DFT results

* melt-quenched amorphous InGaZnO4 (quench rate 270 K/ps), O atom (bonded to 1 In, 1 Ga and 1 Zn; 3.45 Å from the defect) at interstitial H (charge -1; as a hydroxyl; nearest metals In at 2.7 Å, In at 2.8 Å, Ga at 3.2 Å, In at 3.5 Å and Zn at 3.5 Å): LAK on r2SCAN geometries (remark: such values missed their lab check; a learned potential made the glass; it may ionize in a larger cell; metals trap two of the electrons, and in HSE06 such forms are almost never as stable as charge +1) ¹⁷O quadrupolar coupling constant C_Q 5.38 MHz
* amorphous 1:3:2 indium-gallium-zinc oxide, O atom (bonded to 2 Ga and 1 Zn; 3.63 Å from the defect) at an O vacancy holding two H (charge +2; as one H on metal and a hydroxyl; the missing O was bonded to 2 In and 1 Ga; nearest metals Ga at 1.9 Å, In at 2.1 Å, In at 2.2 Å, Ga at 3.2 Å and Ga at 3.2 Å): HSE06 on r2SCAN geometries (remark: such values missed their lab check; a learned potential made the glass) ¹⁷O quadrupolar coupling constant C_Q 4.23 MHz